DFT results

| formula | space group | case | functional | remark | result |
|---|---|---|---|---|---|
| Ba3Hf3Sb5P | Cm | - | r2SCAN+SOC | doubtful: it includes the strain energy of another functional's geometry | enthalpy of formation -0.98 eV atom⁻¹ |
| Ga2AlAsSb2 | P3m1 | +0.75% uniaxial strain along [0001] | r2SCAN | - | unit-cell parameter a 4.237 Å; c 10.48 Å; volumetric mass density 4.938 g cm⁻³; average nearest-neighbour interatomic distance 2.562 Å; shortest Ga–neighbor distance in the first coordination shell 2.465 Å; longest center-to-vertex distance in the Ga coordination polyhedron 2.671 Å |